First-principles data

According to DFT (PBEsol), InNi2O6Sb (#146) (biaxial ε∥ = +2%, (0001) plane) has a magnetic moment of 0.00 μB/atom.
According to AM05, YTaO4 (P21) has a hole eff. mass (directional harmonic avg.) of 1.843 m0.
According to PBE0, AlBNSb (#187) has a computed VBM–CBM gap of 0.73 eV.
According to DFT (PBE), C4Si3Ta (#156) has a mean atomic volume of 11.5 Å3/atom.